Formula; Case; Theory; Remark; Result
the gas-phase oxidative addition Ru(chd)(CO)2 + HCl → RuH(chd)Cl(CO)2; chd: 1,3-cyclohexadiene; ωB97M-V//ωB97X-D3(BJ); "this method missed its lab check on activation energies; part of the path wasn't followed, so the barrier may be higher; a lower saddle may exist"; ΔHTS (298 K, singlet, step 1 of 2, vs. separated reactants) -28.6 kJ mol⁻¹
gas-phase ligand exchange Pt(MeCp)(CH3)3 + AlH3 → PtH(MeCp)(CH3)2 + AlH2(CH3); -; r2SCAN-D4//ωB97X-D3(BJ); not checked against measurements; ΔHTS (298 K, singlet, step 2 of 2, vs. separated reactants) -44.9 kJ mol⁻¹
the gas-phase reaction MoO2Br2 + Si(OCH3)(OSiH3)3 → MoO(OSi(OSiH3)3)(CH3O)Br2; "second reactant: a molecular model of a methoxy group; surface modeled: silica"; r2SCAN-D4//ωB97X-D3(BJ); "not checked against measurements; part of the path wasn't followed, so the barrier may be higher"; 298 K enthalpy of the transition structure on the singlet PES relative to infinitely separated reactants 28.8 kJ mol⁻¹
the gas-phase ligand exchange IrF6 + BCl3 → IrClF5 + BCl2F; -; PW6B95-D3(BJ)//ωB97X-D3(BJ); "not checked against measurements; strong spin-orbit coupling is left out"; transition-state enthalpy at 298 K (relative to the separated reactants, quartet path, step 1 of 2) 43.6 kJ/mol
the gas-phase ligand exchange Pt(CH2CHCH2)2 + SiH2Cl2 → Pt(CH2CHCH2)Cl + SiH2ClCH2CHCH2; -; PBE0-D3(BJ)//ωB97X-D3(BJ); not checked against measurements; ΔHTS (298 K, singlet, step 1 of 2, vs. separated reactants) 72.7 kJ mol⁻¹
oxidative addition Ru(CO)₄(g) + HCl(g) → RuHCl(CO)₄(g); -; CCSD(T)//ωB97X-D3(BJ); "the same calculation in ωB97M-V missed its lab check on activation energies; part of the path wasn't followed, so the barrier may be higher; its basis overbinds saddles with such heavy atoms, so the barrier is probably too low"; 298 K enthalpy of the transition structure on the singlet PES relative to infinitely separated reactants -14.6 kJ mol⁻¹
gas-phase reaction Al(CH3CH(CH3)O)(CH3)2 + HOSiH2OSiH2OH → Al(OSiH2OSiH2OH)(CH3CH(CH3)O)(CH3) + CH4; "path: direct proton transfer from the second OH; second reactant: a molecular model of a pair of neighbouring silanols; surface modeled: silica"; PBE0-D3(BJ)//ωB97X-D3(BJ); not checked against measurements; ΔHTS (298 K, singlet, step 2 of 2, vs. separated reactants) -149.8 kJ mol⁻¹
gas-phase ligand exchange TiCpCl3 + AlH3 → TiHCpCl2 + AlH2Cl; -; CCSD(T)//ωB97X-D3(BJ); "not checked against measurements; its basis overbinds saddles with such heavy atoms, so the barrier is probably too low"; ΔHTS (298 K, singlet, step 2 of 2, vs. separated reactants) -74.3 kJ mol⁻¹
the gas-phase ligand exchange B(CH3)3 + Zn(C2H5)2 → B(CH2CH3)(CH3)2 + Zn(C2H5)(CH3); -; PBE0-D3(BJ)//ωB97X-D3(BJ); not checked against measurements; ΔHTS (298 K, singlet, step 2 of 2, vs. separated reactants) 3.3 kJ mol⁻¹
the gas-phase abstraction CoCl2 + CH3 → CoCl + CH3Cl; -; PBE0-D3(BJ)//ωB97X-D3(BJ); "the same calculation in ωB97M-V missed its lab check on activation energies; the saddle lies below the separated products; part of the path wasn't followed, so the barrier may be higher"; transition-state enthalpy at 298 K (relative to the separated reactants, triplet path) 3.1 kJ/mol
the gas-phase ligand exchange Pt(MeCp)(CH3)3 + Al(CH3)2Cl → Pt(MeCp)(CH3)2Cl + Al(CH3)3; -; PBE0-D3(BJ)//ωB97X-D3(BJ); not checked against measurements; ΔHTS (298 K, singlet, step 2 of 2, vs. separated reactants) 71.2 kJ mol⁻¹
the gas-phase insertion MoOCl3 + SiH2 → MoO(SiH2Cl)Cl2; -; ωB97M-V//ωB97X-D3(BJ); this method missed its lab check on activation energies; transition-state enthalpy at 298 K (relative to the separated reactants, doublet path, step 2 of 2) -219.1 kJ/mol
gas-phase ligand exchange between WF₆ and TiCl₄ to form WClF₅ and TiCl₃F; -; PBE0-D3(BJ)//ωB97X-D3(BJ); not checked against measurements; ΔHTS (298 K, singlet, step 2 of 2, vs. separated reactants) 63.8 kJ mol⁻¹
homogeneous gas reaction WOCl₄ + BCl₃ → W(BCl₂O)Cl₅ (addition route); -; PBE0-D3(BJ)//ωB97X-D3(BJ); not checked against measurements; ΔHTS (298 K, singlet, step 1 of 2, vs. separated reactants) 46.5 kJ mol⁻¹
the gas-phase silylation Rh(C2H4)2Cp + SiH4 → Rh(C2H4)2(SiH3) + CpH; -; PBE0-D3(BJ)//ωB97X-D3(BJ); "not checked against measurements; a lower saddle may exist"; ΔHTS (298 K, singlet, step 2 of 2, vs. separated reactants) 93.4 kJ mol⁻¹
the gas-phase oxidative addition Ru(C2H5)Cp(CO) + H2 → RuH2(C2H5)Cp(CO); -; r2SCAN-D4//ωB97X-D3(BJ); "the same calculation in ωB97M-V missed its lab check on activation energies; part of the path wasn't followed, so the barrier may be higher; a lower saddle may exist; one step's saddle wasn't found in DFT"; ΔHTS (298 K, singlet, step 1 of 2, vs. separated reactants) 54.9 kJ mol⁻¹
gas-phase protolysis Mo(CH2CHCH2)Cp(CO)2 + HI → Mo(CH2CHCH2)I(CO)2 + CpH; -; PBE0-D3(BJ)//ωB97X-D3(BJ); "the same calculation in ωB97M-V missed its lab check on activation energies; DFT didn't confirm the whole path; the saddle lies below the separated products; part of the path wasn't followed, so the barrier may be higher"; 298 K enthalpy of the transition structure on the singlet PES relative to infinitely separated reactants 75.2 kJ mol⁻¹
the gas-phase silylation Ru(MeCp)2 + SiH4 → Ru(MeCp)(SiH3) + MeCpH; MeCpH: 1-methylcyclopentadiene; PBE0-D3(BJ)//ωB97X-D3(BJ); not checked against measurements; ΔHTS (298 K, singlet, step 2 of 2, vs. separated reactants) 137.7 kJ mol⁻¹
the gas-phase ligand exchange Ru(C2H5)Cp(CO)2 + SiH3N(CH3)2 → Ru(N(CH3)2)Cp(CO)2 + SiH3CH2CH3; -; ωB97M-V//ωB97X-D3(BJ); "not checked against measurements; part of the path wasn't followed, so the barrier may be higher"; 298 K enthalpy of the transition structure on the singlet PES relative to infinitely separated reactants 245.9 kJ mol⁻¹
gas-phase ligand exchange Ru(Me-amd)2(CO)2 + AlH3 → RuH(Me-amd)(CO)2 + AlH2(Me-amd); Me-amd: N,N'-dimethylacetamidinate; ωB97M-V//ωB97X-D3(BJ); "not checked against measurements; one step's saddle wasn't found in DFT"; ΔHTS (298 K, singlet, step 1 of 2, vs. separated reactants) -89.8 kJ mol⁻¹
gas-phase oxidative addition Cu(hfac) + Si2H6 → Cu(SiH3)2(hfac); hfac: hexafluoroacetylacetonate; r2SCAN-D4//ωB97X-D3(BJ); the same calculation in ωB97M-V missed its lab check on activation energies; ΔHTS (298 K, singlet, step 2 of 2, vs. separated reactants) -122.3 kJ mol⁻¹
the gas-phase reaction Si(CH3)3(NHSi(CH3)3) + Si(NH2)4 → Si(CH3)3(NH2) + Si(CH3)3(NHSi(NH2)3); "second reactant: a molecular model of an amino group; surface modeled: silicon nitride"; ωB97M-V//ωB97X-D3(BJ); "not checked against measurements; part of the path wasn't followed, so the barrier may be higher"; 298 K enthalpy of the transition structure on the singlet PES relative to infinitely separated reactants 115.4 kJ mol⁻¹
gas-phase ligand exchange between BBr₃ and AlCl₃ to form BBr₂Cl and AlBrCl₂; -; r2SCAN-D4//ωB97X-D3(BJ); not checked against measurements; ΔHTS (298 K, singlet, step 2 of 2, vs. separated reactants) -29.1 kJ mol⁻¹
gas-phase reaction RuCp2 + SiH(OSiH3)3 → RuHCp + Si(OSiH3)3(cyclo[CHCHCHCHCH]); "second reactant: a molecular model of a hydride; surface modeled: silica"; PW6B95-D3(BJ)//ωB97X-D3(BJ); not checked against measurements; ΔHTS (298 K, singlet, step 1 of 2, vs. separated reactants) 126.0 kJ mol⁻¹